compound  space group  case  method  remark  result
InGaZnO4  P2/m, No. 10  H_i–F_i pair, Ga and Zn ordered in rows, charge +1, spin 1/2, about C1 symmetry, nucleus: F with 2 Zn at 1.96 to 1.99 Å, 1 Ga at 2.02 Å and 1 H at 2.08 Å, part of the defect, 4.31 Å from the atom with the most spin  r²SCAN on HSE06 geometries  a lower, rearranged state exists  atomic spin population (Voronoi partitioning) 0.015 electrons
scission of AlH(CH3)2Br* into Al(CH3)2Br* and H* on γ-TiAl(110) terminated by Al  -  -  RPBE//rev-vdW-DF2  a bond is so stretched that an adsorbate may be little more than its pieces; the saddle has no imaginary mode on a rigid slab  energy barrier for the surface reaction from the adsorbed initial state 0.00 eV
α-SnO  P4/nmm, No. 129  Ag_i defect  DD-RSH-CAM  -  minimum Ag–Sn interatomic distance in charge state +1 2.57 Å
(-111)-oriented monoclinic HfO2 after surface hydroxylation (2.3 × 10¹⁴ terminal and 2.3 × 10¹⁴ bridging OH groups/cm²)  -  surface O atom (bonded to 2 H and 2 Hf; donating an H bond to O; 0.5 Å below the adsorbate-free surface's top heavy atom) beside reacted SOCl2 (split into ClOS (on Hf and O) and Cl (on Hf)), areal coverage of 0.76 per square nanometer  r²SCAN on r²SCAN+rVV10 geometries  other products may be lower  ground-state q_Bader(O) -1.33 e; final-state partial charge on O from Bader analysis, including the charge of the core hole -0.97 e
gaseous Nb(OH)3  -  name: trihydroxoniobium  ωB97X-D3(BJ)  a ground state's spin is unsure  Hirshfeld charge on Nb 0.56 e; Hirshfeld charge on each OH ligand -0.19 e
amorphous phase of Nb2O5  -  one Ar atom, at one supercell's bottleneck, ringed by 6 Nb and 6 O atoms and centred 1.82 Å from the nearest atom of the empty host, with a closest Ar–O contact of 2.63 Å  r²SCAN+rVV10  not checked against measurements; a learned potential made the glass; bonds of the glass change; the top is approximate, as no saddle converged  activation energy of permeability (peak of the lowest-barrier path across the glass, gas-phase reference) 1.81 eV; diffusion barrier (highest point on the lowest-barrier path through the glass, relative to the lowest-energy site) 1.73 eV; zero-point energy correction to the permeation barrier 0.03 eV
gas-phase dissociation Ga(CH2Ph)Cl2 → GaCl2 + CH2Ph  -  -  B2GP-PLYP-D3(BJ)//ωB97X-D3(BJ)  not checked against measurements; spin-contaminated  bond dissociation energy D_0 2.84 eV
Ru(0001)-(2×2) with 0.25 ML of O in hcp sites  -  surface O atom (bonded to 3 Ru, and to Mo of the adsorbate; 0.1 Å above the adsorbate-free surface's top heavy atom) beside intact adsorbed Mo(NMe2)4, areal coverage of 0.99 per square nanometer  r²SCAN on r²SCAN+rVV10 geometries  partly dissociated, with a bond stretched by over 18%  ground-state q_Bader(O) -0.99 e; final-state partial charge on O from Bader analysis, including the charge of the core hole -0.71 e
amorphous InGaZnO_x (In/Ga/Zn molar ratio 4/1/1)  -  O atom (bonded to 3 In; 2.31 Å from the defect) at an O vacancy holding one H (charge +1; as H on metal; the missing O was bonded to 4 In; nearest metals In at 2.0 Å, In at 2.1 Å, In at 2.2 Å, In at 2.8 Å and In at 3.7 Å)  r2SCAN  not checked against measurements; a learned potential made the glass; without the cell's charged background, about 0.2 eV higher per unit of positive charge; with the core hole its sign may differ  initial-state O 1s binding energy relative to the average for oxygen in the defect-free film 0.15 eV; O 1s binding energy shift without final-state effects, relative to the same atom in the absence of the defect 0.36 eV
wurtzite GaN  P6_3mc, No. 186  N_i–Ge_Ga pair, charge 0, Cs symmetry, local vibrational mode: the 2nd highest of 5, mostly of atoms other than the defect's N  r2SCAN  -  vibrational frequency in the harmonic approximation 933 cm⁻¹; harmonic LVM frequency (defect nitrogen as ¹⁵N instead of ¹⁴N) 931 cm⁻¹; harmonic wavenumber ν̃ with one nitrogen-14 atom 1.43 Å from the defect's nitrogen replaced by nitrogen-15 906 cm⁻¹
the reaction Cu(P(CH3)3)(acac)* + O* → Cu(CH3C(O)CHC(CH2)O)(P(CH3)3)* + OH* on Cu(111)  -  acac: acetylacetonate  r²SCAN+rVV10//rev-vdW-DF2  this method puts whole depositions too far uphill  reaction energy at infinite separation of the adsorbed species -0.44 eV
Si(111):H (1 H per top Si)  -  etch step (*Si)GeH2F + H(g) → *Si• + GeH3F(g) (H• breaking the last Ge-Si back bond, from the Ge side), 1.15 nm² slab model  HSE06-D3(BJ)//r²SCAN+rVV10  its k-points omit Γ, so the gap may be too wide  calculated thin-slab energy gap before the reaction step, taking surface states into account 1.85 eV; energy of the highest occupied state of the initial slab, referenced to vacuum -5.49 eV; lowest unoccupied level of the slab relative to the vacuum level before reaction -3.63 eV; calculated thin-slab band gap including surface states after the reaction step and removal of any gaseous product 1.51 eV; slab HOMO energy vs. vacuum after reaction, with any gas-phase product removed -5.30 eV; vacuum-referenced energy of the slab's lowest unoccupied state after reaction and desorption of any volatile product -3.79 eV
wet-etch step in which aqueous OH⁻ breaks the Si-O bond of the SiO2 cluster model Si(OH)3-OSi(OH)3  -  2 additional explicit water molecules, 1 M etchant, associative mechanism  PBE0-D3(BJ)/SMD//B3LYP-D4  this method missed its lab check  G_rel of the reactant complex (RC) at 25 °C, with the infinitely separated reactants set to zero -42.7 kJ/mol; Gibbs free energy of the first transition state (Si-O bond formation and H transfer) relative to the separated reactants at 25 °C 5.3 kJ/mol; Gibbs energy of the addition intermediate at 25 °C measured from the isolated reactants -9.4 kJ/mol; relative free energy of TS2 at 25 °C (Si-O cleavage, separated reactants taken as zero) 5.4 kJ/mol; ΔG_PC relative to isolated reactants (T = 25 °C) -34.3 kJ/mol
Ga-Zn-O in the amorphous phase (Ga:Zn at. ratio 2:1)  -  O atom (of a hydroxyl; neighbours Zn at 1.91 Å (which has 4 O), Zn at 1.95 Å (4 O), Zn at 2.07 Å (4 O); H at 1.017 Å; 1.02 Å from the defect) at interstitial H (charge +1; as a hydroxyl; nearest metals Zn at 2.2 Å, Zn at 2.4 Å, Zn at 2.5 Å, Ga at 2.7 Å and Zn at 2.9 Å)  LAK ΔSCF on r²SCAN geometries  a learned potential made the glass; without the cell's charged background, about 0.2 eV higher per unit of positive charge  oxygen 1s core-level binding energy minus its mean value in the film without defects 1.29 eV
reaction HMe-amd* → Me-amd* + H* on Rh(111)  -  HMe-amd: N,N'-dimethylacetamidine, Me-amd: N,N'-dimethylacetamidinate  optB88-vdW//rev-vdW-DF2  the same calculation in rev-vdW-DF2 missed its lab check  energy barrier for the surface reaction from the adsorbed initial state 0.71 eV; apparent activation energy relative to the gas-phase reactant -1.32 eV
monoclinic ZrO2  P2_1/c, No. 14  H_i defect, net magnetization 1 μB (q = 0), 0 μB (q = -1), metastable geometry for q = -1  HSE06  one charge is never the lowest (negative U); a lower electronic state was found; the host also self-traps holes; such energies were too low in their lab check  vertical PL energy, valence band hole captured by the defect at q = -1 4.57 eV
SiC  P6_3mc, No. 186  Si-site V impurity at the basal 90° Shockley partial dislocation with C core, 4H polytype, Burgers vector 1/3⟨1-100⟩, line along ⟨11-20⟩, glide plane (0001), core structure: glide set, with the double-period reconstruction, one defect per 12.3 Å of line  r2SCAN  -  nearest-neighbor distance of V at the dislocation core, charge state 0 1.91 Å; Löwdin charge on V at the dislocation core in charge state 0 1.12 e; Hirshfeld magnetic moment of V at the dislocation core in charge state 0 0.96 μB; distance of the lowest-energy site from the dislocation core centre, charge state 0 0.7 Å; percentage excess in Voronoi volume, in the pristine core, at its preferred site in charge state 0 5.9 %
Cl atom loss from the rearranged gas-phase ZnCl(O2CH)⁺ ion to give Zn(O2CH)⁺  -  -  ωB97M-V//ωB97X-D3(BJ)  not checked against measurements  dissociation energy D_0 1.90 eV
adlayer of atomic Si on Si-terminated ZrSi2(021) (axes c < a < b)  -  lateral cell area: 0.92 nm²  optB88-vdW//rev-vdW-DF2  not checked against measurements; lies above a mixture of thinner and denser layers in rev-vdW-DF2  E_form per adsorbate (mean, 4.4 nm⁻², reference states SiH4(g), H2(g)) -0.25 eV; E_form per adsorbate (mean, 7.6 nm⁻², reference states SiH4(g), H2(g)) -0.23 eV; E_form per adsorbate (mean, 8.7 nm⁻², reference states SiH4(g), H2(g)) -0.18 eV; E_form per adsorbate (mean, 13.1 nm⁻², reference states SiH4(g), H2(g)) -0.09 eV
a-SiO2 (4.1 OH/nm²)  -  surface Si atom (bonded to 3 O, and to F of the adsorbate; 1.7 Å below the adsorbate-free surface's top heavy atom) beside reacted XeF2 (split into FXe (on O) and F (on Si)), areal coverage of 0.69 per square nanometer  r²SCAN on r²SCAN+rVV10 geometries  one small patch, and a learned potential made the glass; the surface is metastable, as it has a lower form; other products may be lower  ground-state q_Bader(Si) 3.23 e; final-state partial charge on Si from Bader analysis, including the charge of the core hole 3.51 e
CH2NCH(a) → CH2N(a) + CH(a) at the Si-terminated WSi2(112) surface, tetragonal polymorph  -  -  harmonic transition-state theory on optB88-vdW//rev-vdW-DF2  the same calculation in rev-vdW-DF2 missed its lab check on barriers; the barrier may be too low, as DFT didn't follow the whole path  base-10 logarithm of the forward reaction rate constant in s⁻¹ at 200 °C -2.2; base-10 logarithm of the forward reaction rate constant in s⁻¹ at 300 °C 0.5; base-10 logarithm of the forward reaction rate constant in s⁻¹ at 400 °C 2.3
Mn at the coincidence interface of Ru(0001) with Ta-terminated WC-type TaN(0001)  -  one solute atom per 1.01 nm², matched at 16:13 surface cells, rotated by 13.9°, TaN strained by 2.2% and 2.2%  RPBE  the same calculation in r2SCAN missed its lab check; an idealized interface, with no sites tried inside the TaN; the conductor would break within itself first  Rice-Wang change in cleavage work per impurity atom (negative when embrittling), impurity left on the Ru side of the cleaved interface -0.31 eV
the gas-phase reaction Zn(NEt2)2 → ZnH(NEt2) + EtN=CHMe  -  -  r²SCAN-D4//PBE0-D3(BJ)  not checked against measurements  ΔH_298K for the reaction 89.4 kJ/mol
clean W(110)  -  reaction C6H6N* + H2 → aniline + H* at a full inhibitor layer of aniline (bound by aniline → C6H6N* + ½ H2; 2.0 per nm²), slab cell with a surface area of 1.48 nm²  r²SCAN+rVV10  this method missed its lab check on layers' densities and losses; a barrierless path may exist; the saddle covers only part of the step  energy of the transition state with respect to the separated reactants -0.18 eV; largest barrier from a minimum on the path itself 1.25 eV
InN  P6_3mc, No. 186  C replacing N at the I_1 fault, (0001) plane,, net charge -1 e  r2SCAN  -  Bader charge of C at the site nearest the fault plane -1.50 e; nearest-neighbour distance of C at the site closest to the fault plane 2.15 Å; QTAIM charge of C at a site remote from the fault -1.51 e; distance between C and its closest neighboring atom, far from the fault 2.148 Å
clean Pt(111)  -  etch step HF(g) → F (on 1 Pt) + H (on 1 Pt) (HF breaking its H-F bond), A = 1.07 nm² per surface cell  r²SCAN+rVV10  its electronic state is in doubt  Bader charge of the reacting F atom at the transition state -0.59 e; Bader charge of the reacting H atom at the transition state 0.30 e
dissociative ionization of gaseous WCl4(OH) to WCl4⁺ + OH + 2e⁻ by electron impact  -  -  ωB97M-V//ωB97X-D3(BJ)  not checked against measurements  thermochemical threshold E_th(0 K) 11.71 eV
Ti2Ga3  P4/m  r2SCAN structure  PBEsol + Boltzmann transport with a constant mean free path  not checked against measurements  Δρ_⊥/ρ_0 (orbital, averaged over three axes, Bλ = 100 T·nm) 2.2 %; Δρ_⊥/ρ_0 (orbital, averaged over three axes, Bλ = 1000 T·nm) 57 %; three-axis-averaged longitudinal orbital magnetoresistance at Bλ = 100 T·nm 0.84 %; three-axis-averaged longitudinal orbital magnetoresistance at Bλ = 1000 T·nm 20 %
gas-phase reaction [GaCl2(NEtMe)]2 → 2 GaCl2(NEtMe)  -  -  a collision-limit estimate on ωB97M(2)//PBE0-D3(BJ)  not checked against measurements  common logarithm of an upper bound on the high-pressure-limit rate constant in s⁻¹ at 200 °C -5.5; common logarithm of an upper bound on the high-pressure-limit rate constant in s⁻¹ at 300 °C -0.8; common logarithm of an upper bound on the high-pressure-limit rate constant in s⁻¹ at 400 °C 2.4
reaction MoO2Br2(g) + 2 H2(g) + 2/3 NH3(g) → Mo(s) + 1/3 N2(g) + 2 HBr(g) + 2 H2O(g)  -  -  ωB97M-V with measured sublimation enthalpies  this method missed its lab check  ΔH_rxn(298 K) -0.75 eV
Hf0.5Zr0.5O2 with the monoclinic P21/c structure, Ca acceptors on 3.12% of the cation sublattice, O-site vacancies (1.56%) providing charge compensation  -  polar-phase (001) in-plane lattice, ε_∥ = -2%, this phase in its lowest-energy epitaxial orientation, single quasirandom Zr16Hf15CaO63 supercell  LDA  not checked against measurements  shortest lattice parameter of the pseudocubic cell 4.901 Å; length of the middle pseudocubic axis 5.095 Å; longest pseudocubic lattice constant 5.323 Å
gaseous PdCp(allyl)⁻  -  doublet, rearranged, anion of: (allyl)(cyclopentadienyl)palladium  ωB97X-D3(BJ)  -  zero-point vibrational energy 4.092 eV